[r2SCAN meta-GGA] Cu3NbS3Se (R3m): formation energy from the elements = -0.71 eV atom⁻¹
[r2SCANh] Mg2SiO4 (P-3m1, #164), +2.4% [11-20] uniaxial strain: calculated band gap = 6.43 eV; vs observed: unstrained Mg2SiO4 (forsterite, Pnma): band gap = 8.7 eV (300 K, normal-incidence specular reflectance)
[r2SCAN meta-GGA] AlRbCs2F6 (Fm-3m, #225): lowest optical phonon frequency at Γ (imaginary shown as negative) = 63.18 cm-1, average high-frequency dielectric constant = 2.180, static refractive index n(0) averaged over directions = 1.476, ne − no = 0.000
[HSE06 hybrid DFT] SnPbSeTe (Amm2, #38), +2% biaxial strain parallel to (010): calculated minimum direct energy gap = 0.882 eV